[ωB97M-V/C-PCM//B3LYP-D4] the aqueous cleavage of the W-O bond of WO2(OH)-OWO2OH (a cluster model of WO3) by HF, 3 further explicit waters, etchant at 1 mol/L, a path on which the metal first binds the new group (remark: this method missed its lab check; the metal has fewer neighbors than in many solids, so may react far more easily than its film; the metal may hold too few waters; ωB97M-V's barriers on metals are below measured ones; forms with a further bridge, which can be much lower, were left out): overall free-energy barrier ΔG‡ (25 °C, largest climb from the reactants or any earlier minimum) = 59.7 kJ mol⁻¹, log10(k_Eyring/s⁻¹) per bond at 25 °C with 1 mol/L etchant = 2.3
[r²SCAN-D4/SMD//B3LYP-D4] wet-etch step in which aqueous H₂O₂ breaks the Al-O bond of the Al₂O₃ cluster model Al(OH)₂(H₂O)-OAl(OH)₂(H₂O) while keeping its own O-O bond, 3 additional explicit water molecules, 1 M etchant, pathway in which the metal first binds the incoming group (remark: this method missed its lab check; the metal has fewer neighbors than in many solids, so may react far more easily than its film; the metal may hold too few waters; ωB97M-V's barriers on metals are below measured ones; forms with a further bridge, which can be much lower, were left out): overall free-energy barrier ΔG‡ (25 °C, largest climb from the reactants or any earlier minimum) = 48.5 kJ mol⁻¹, log10(k_Eyring/s⁻¹) per bond at 25 °C with 1 mol/L etchant = 4.3
[LC-ωPBE-D3(BJ)/SMD//B3LYP-D4] aqueous cleavage of the Si-Si bond of SiH(NH2)2-SiH3 (a cluster model of silicon-rich nitride) by OH⁻, 1 M etchant, 3 more waters treated explicitly, associative channel (remark: this method missed its lab check): overall free-energy barrier ΔG‡ (25 °C, largest climb from the reactants or any earlier minimum) = 49.3 kJ mol⁻¹, log10(k_Eyring/s⁻¹) per bond at 25 °C with 1 mol/L etchant = 4.2
[LC-ωPBE-D3(BJ)/SMD//B3LYP-D4] the aqueous cleavage of the Si-Si bond of Si(OSiH3)3-SiH3 (a cluster model of silicon under its native oxide) by OH⁻, 3 further explicit waters, etchant at 1 mol/L, associative path (remark: this method missed its lab check): overall free-energy barrier ΔG‡ (25 °C, largest climb from the reactants or any earlier minimum) = 49.2 kJ mol⁻¹, log10(k_Eyring/s⁻¹) per bond at 25 °C with 1 mol/L etchant = 4.2
[r²SCAN-D4/SMD//B3LYP-D4] aqueous Ge(OH)₂F-SiH₃ + HF reaction (Ge–Si cleavage, SiGe cluster model), 3 extra explicit H2O, [etchant] = 1 M, direct, adduct-free alternative to the lowest pathway found (remark: this method missed its lab check; ωB97M-V's barriers for Ge and SiGe are far above those from measured etch rates): overall free-energy barrier ΔG‡ (25 °C, largest climb from the reactants or any earlier minimum) = 169.2 kJ mol⁻¹
[ωB97M-V/C-PCM//B3LYP-D4] the aqueous cleavage of the Si-O bond of Si(OSiH3)(OH)2-OH (a cluster model of SiO2) by F⁻, 3 further explicit waters, etchant at 1 mol/L, an alternative to the lowest path found, associative path (remark: this method missed its lab check): overall free-energy barrier ΔG‡ (25 °C, largest climb from the reactants or any earlier minimum) = 78.1 kJ mol⁻¹
[ωB97M-V/C-PCM//B3LYP-D4] the aqueous cleavage of the Si-N bond of Si(NHSiH3)2(OH)-NHSiH3 (a cluster model of silicon nitride) by H2F3⁻, 3 further explicit waters, etchant at 1 mol/L, an alternative to the lowest path found, associative path (remark: this method missed its lab check; ωB97M-V's Si-N barriers are far below those from measured etch rates): overall free-energy barrier ΔG‡ (25 °C, largest climb from the reactants or any earlier minimum) = 57.8 kJ mol⁻¹
[ωB97M-V/SMD//B3LYP-D4] aqueous-phase B–O bond scission by HF + H₃O⁺ in the B₂O₃ model cluster B(OH)₂-OB(OH)₂, explicit solvation by 3 extra waters, 1 molar etchant in preassociated form, associative channel, distinct from the lowest channel identified (remark: this method missed its lab check): overall free-energy barrier ΔG‡ (25 °C, largest climb from the reactants or any earlier minimum) = 50.6 kJ mol⁻¹
[PBE0-D3(BJ)/SMD//B3LYP-D4] Si–O bond cleavage in the silicon oxynitride cluster model Si(NHSiH₃)(OSiH₃)(OH)-OSiH₃ by HF in aqueous solution, 1 M etchant, 3 more waters treated explicitly, associative channel (remark: this method missed its lab check): overall free-energy barrier ΔG‡ (25 °C, largest climb from the reactants or any earlier minimum) = 57.3 kJ mol⁻¹, log10(k_Eyring/s⁻¹) per bond at 25 °C with 1 mol/L etchant = 2.7
[ωB97M-V/SMD//B3LYP-D4] aqueous oxidation of the Si-Si bond of SiH-Si under the dimer of a nine-atom cage cut from Si(100) and capped with H (a cluster model of silicon) by HO2⁻, +3 explicit H₂O, c(etchant) = 1 mol/L, stepwise oxidation, alternative to the most favorable path found (remark: this method missed its lab check): overall free-energy barrier ΔG‡ (25 °C, largest climb from the reactants or any earlier minimum) = 46.1 kJ mol⁻¹
[r²SCAN-D4/SMD//B3LYP-D4] Ge-H bond scission by HF in Ge(GeH₃)₂F-H (a Ge model cluster) in water, 1 M etchant, 3 more waters treated explicitly, associative channel (remark: this method missed its lab check; ωB97M-V's barriers for Ge and SiGe are far above those from measured etch rates): overall free-energy barrier ΔG‡ (25 °C, largest climb from the reactants or any earlier minimum) = 100.7 kJ mol⁻¹, log10(k_Eyring/s⁻¹) per bond at 25 °C with 1 mol/L etchant = -4.9
[ωB97M-V/SMD//B3LYP-D4] aqueous cleavage of the Si-N bond of SiCl(OH)2-NHSiH3 (a cluster model of nitride with leftover Cl) by HF with H3O⁺, 1 M pre-complexed etchant, +3 explicit H2O, associative route (remark: this method missed its lab check; ωB97M-V's Si-N barriers are far below those from measured etch rates): overall free-energy barrier ΔG‡ (25 °C, largest climb from the reactants or any earlier minimum) = 44.4 kJ mol⁻¹, log10 of the reaction rate per bond in 1/s from the Eyring equation at 25 °C with the preassociated etchant complex at 1 M = 5.0
[r²SCAN-D4/SMD//B3LYP-D4] Si–N bond-breaking reaction of Si(NHSiH₃)₂(OH)-NHSiH₃ (a cluster representing silicon nitride) with HF and acetic acid in water, explicit solvation by 3 extra waters, 1 molar etchant in preassociated form, associative channel, distinct from the lowest channel identified (remark: this method missed its lab check; ωB97M-V's Si-N barriers are far below those from measured etch rates): overall free-energy barrier ΔG‡ (25 °C, largest climb from the reactants or any earlier minimum) = 35.3 kJ mol⁻¹
[ωB97M-V/C-PCM//B3LYP-D4] Si-O cleavage by aqueous HF/CH3COOH in a SiF₃-OSiH₃ cluster representing SiO₂, explicit solvation by 3 extra waters, 1 molar etchant in preassociated form, associative channel, distinct from the lowest channel identified (remark: this method missed its lab check): overall free-energy barrier ΔG‡ (25 °C, largest climb from the reactants or any earlier minimum) = 38.7 kJ mol⁻¹
[r²SCAN-D4/SMD//B3LYP-D4] aqueous wet-etch step in which water breaks the Ge-H bond of the germanium model cluster Ge(GeH₃)₂(OH)-H, 3 additional explicit water molecules, pure water, associative pathway, not the lowest one found (remark: this method missed its lab check; ωB97M-V's barriers for Ge and SiGe are far above those from measured etch rates): overall free-energy barrier ΔG‡ (25 °C, largest climb from the reactants or any earlier minimum) = 139.7 kJ mol⁻¹
[ωB97M-V/SMD//B3LYP-D4] aqueous cleavage of the Si-H bond of Si(SiH3)(NH2)(OH)-H (a cluster model of silicon with nitrogen) by OH⁻, 1 M etchant, 3 more waters treated explicitly, associative channel (remark: this method missed its lab check): overall free-energy barrier ΔG‡ (25 °C, largest climb from the reactants or any earlier minimum) = 44.6 kJ mol⁻¹, log10(k_Eyring/s⁻¹) per bond at 25 °C with 1 mol/L etchant = 5.0, dilute-limit log k at 25 °C (k = second-order Eyring rate constant per bond in M⁻¹ s⁻¹) = 5.8
[ωB97M-V/SMD//B3LYP-D4] the aqueous cleavage of the Si-C bond of Si(OH)3-CH2OH (a cluster model of a low-k film, as made or after a plasma) by acid hydrolysis with H3O⁺, 3 further explicit waters, etchant at 1 mol/L, an alternative to the lowest path found, associative path (remark: this method missed its lab check; probably too high, as the hydronium must stay beside the bond): overall free-energy barrier ΔG‡ (25 °C, largest climb from the reactants or any earlier minimum) = 197.1 kJ mol⁻¹
[DLPNO-CCSD(T)/CBS//B3LYP-D4 plus ωB97M-V/SMD solvation] Si–Si bond cleavage by water in the Si cluster model SiH₂(OH)-SiH₂SiH₃ in the aqueous phase, 3 additional explicit water molecules, pure water, associative pathway, not the lowest one found (remark: this method missed its lab check): overall free-energy barrier ΔG‡ (25 °C, largest climb from the reactants or any earlier minimum) = 113.4 kJ mol⁻¹
[LC-ωPBE-D3(BJ)/SMD//B3LYP-D4] reaction in water of the HF₂⁻ anion with the silicon nitride model compound Si(NH₂)(OH)₂-NHSiH₃ to break the Si–N bond, 1 M etchant, 3 more waters treated explicitly, associative channel (remark: this method missed its lab check; probably overstates the barrier, as another protonated group would leave first; ωB97M-V's Si-N barriers are far below those from measured etch rates): overall free-energy barrier ΔG‡ (25 °C, largest climb from the reactants or any earlier minimum) = 57.9 kJ mol⁻¹, log10(k_Eyring/s⁻¹) per bond at 25 °C with 1 mol/L etchant = 2.6
[ωB97M-V/C-PCM//B3LYP-D4] peracetic acid (PAA) oxidation of the Si–Si bond of the Si model cluster SiH₂(OH)–SiH₂SiH₃ in aqueous solution, 1 M etchant, +3 explicit H2O, multi-step oxidation (remark: this method missed its lab check): overall free-energy barrier ΔG‡ (25 °C, largest climb from the reactants or any earlier minimum) = 92.7 kJ mol⁻¹, log10(k_Eyring/s⁻¹) per bond at 25 °C with 1 mol/L etchant = -3.5
[LC-ωPBE-D3(BJ)/SMD//B3LYP-D4] oxidation of the Si-Si bond in the silicon cluster model Si(SiH₃)(OH)₂-SiH₃ by aqueous H₂O₂/HF, 3 further explicit waters, etchant at 1 mol/L, its parts already together, an alternative to the lowest path found, multistep oxidation (remark: this method missed its lab check): overall free-energy barrier ΔG‡ (25 °C, largest climb from the reactants or any earlier minimum) = 108.1 kJ mol⁻¹
[ωB97M-V/C-PCM//B3LYP-D4] hydrolysis of the Si–C bond of Si(OH)₂F-CH₃ (a low-k organosilicate cluster model) in aqueous solution, microsolvated by 3 additional waters, in pure water, direct adduct-free channel (remark: this method missed its lab check): overall free-energy barrier ΔG‡ (25 °C, largest climb from the reactants or any earlier minimum) = 190.6 kJ mol⁻¹, log10 k (Eyring, per bond, k in s⁻¹, 25 °C, pure water) = -20.6
[LC-ωPBE-D3(BJ)/SMD//B3LYP-D4] Si–Si scission by aqueous HF/H₃O⁺ in Si(SiH₃)₂(OH)-SiH₃ (Si cluster model), 3 additional explicit water molecules, 1 M preassociated etchant, direct pathway without an adduct, not the lowest pathway found (remark: this method missed its lab check; a structure keeps a stray imaginary mode): overall free-energy barrier ΔG‡ (25 °C, largest climb from the reactants or any earlier minimum) = 146.4 kJ mol⁻¹
[ωB97M-V/SMD//B3LYP-D4] Si–N bond-breaking reaction of Si(NH₂)₃-NHSiH₃ (a cluster representing silicon nitride) with HF and acetic acid in water, explicit solvation by 3 extra waters, 1 molar etchant in preassociated form, associative channel, distinct from the lowest channel identified (remark: this method missed its lab check; ωB97M-V's Si-N barriers are far below those from measured etch rates): overall free-energy barrier ΔG‡ (25 °C, largest climb from the reactants or any earlier minimum) = 52.8 kJ mol⁻¹